DFT results

compound & system & functional & remark & result \\
\hline
amorphous multicomponent oxide with In, Ga and Zn cations in a mole ratio of 3:1:2 & O atom (bonded to 4 In; 2.76 Å from the defect) at an O vacancy holding one H (charge +1; as H on metal; the missing O was bonded to 2 In, 1 Ga and 1 Zn; nearest metals Zn at 2.0 Å, In at 2.1 Å, Ga at 2.3 Å, In at 2.5 Å and Zn at 3.2 Å) & LAK on r2SCAN geometries & such values missed their lab check; a learned potential made the glass & ¹⁷O quadrupolar coupling constant C_Q 3.67 MHz \\
amorphous multicomponent oxide with In, Ga and Zn cations in a mole ratio of 1:3:2 & O atom (bonded to 2 Ga and 1 Zn at 1.82 to 2.08 Å), sample 1, generated by quenching, no defect introduced & r2SCAN & such values missed their lab check; a learned potential made the glass & ¹⁷O quadrupolar coupling constant C_Q 4.62 MHz; electric field gradient asymmetry parameter 0.30 \\
underdense amorphous InGaZnO$_4$ of density 5.24 g/cm³ & O atom (bonded to 1 Ga and 3 Zn; 3.52 Å from the defect) at an O vacancy holding one H (charge -1; as H on metal; the missing O was bonded to 1 In and 2 Zn; nearest metals In at 1.7 Å, Zn at 1.8 Å, Zn at 1.9 Å, Zn at 2.5 Å and Zn at 3.2 Å) & HSE06 on r2SCAN geometries & such values missed their lab check; a learned potential made the glass; metals trap two of the electrons, and in HSE06 such forms are almost never as stable as charge +1 & ¹⁷O quadrupolar coupling constant C_Q -3.17 MHz \\
a-InZnO (In:Zn = 1:5) & O atom (bonded to 4 Zn; 3.39 Å from the defect) at an O vacancy (charge +2; the missing O was bonded to 4 Zn; nearest metals Zn at 1.7 Å, Zn at 2.1 Å, Zn at 2.9 Å, Zn at 2.9 Å and Zn at 3.0 Å) & LAK on r2SCAN geometries & such values missed their lab check; a learned potential made the glass & ¹⁷O quadrupolar coupling constant C_Q -1.75 MHz \\
amorphous multicomponent oxide with In, Ga and Zn cations in a mole ratio of 1:1:4 & O atom (bonded to 2 In and 2 Zn at 1.96 to 2.20 Å), sample 4, generated by quenching, no defect introduced & r2SCAN with semicore states & such values missed their lab check; a learned potential made the glass; the sign means little, as η is near 1 & ¹⁷O quadrupolar coupling constant C_Q -2.42 MHz \\
a-InGaO (In:Ga = 1:5) & O atom (bonded to 3 Ga; 3.20 Å from the defect) at interstitial H (charge -1; as a hydroxyl; nearest metals Ga at 2.4 Å, Ga at 2.7 Å, In at 2.7 Å, Ga at 2.9 Å and Ga at 3.6 Å) & HSE06 on r2SCAN geometries & such values missed their lab check; a learned potential made the glass; metals trap two of the electrons, and in HSE06 such forms are almost never as stable as charge +1; includes a lasting rearrangement of the glass & ¹⁷O quadrupolar coupling constant C_Q 5.37 MHz \\
a-InGaO (In:Ga = 3:1) & O atom (bonded to 2 In and 1 Ga; 2.47 Å from the defect) at interstitial H (charge -1; as H on metal; nearest metals Ga at 1.7 Å, In at 1.7 Å, Ga at 2.6 Å, In at 2.9 Å and In at 3.4 Å) & HSE06 on r2SCAN geometries & such values missed their lab check; a learned potential made the glass; usually not the lowest form at this charge; includes a lasting rearrangement of the glass & ¹⁷O quadrupolar coupling constant C_Q 6.25 MHz \\
amorphous multicomponent oxide with In, Ga and Zn cations in a mole ratio of 1:1:2 & O atom (bonded to 2 In and 1 Ga; 2.46 Å from the defect) at interstitial H (charge -1; as H on metal; nearest metals Ga at 1.7 Å, In at 1.9 Å, Zn at 2.7 Å, In at 3.1 Å and Zn at 3.2 Å) & HSE06 on r2SCAN geometries & such values missed their lab check; a learned potential made the glass; usually not the lowest form at this charge & ¹⁷O quadrupolar coupling constant C_Q 5.96 MHz \\